With DFT (r2SCAN), we obtain for ordered W0.75Mo0.25Ge0.25Si1.75 (Pm) ((010) in-plane biaxial strain of -1%) an average volume per atom of 13.4 Å³/atom. Calculations on RuIr (R-3m) with DFT-PBE yield a near-Fermi-level density of states (DOS, window half-width ≈ 0.2 eV) of 0.895 states/eV per atom and an average Fermi velocity of 7.166 10⁵ m/s.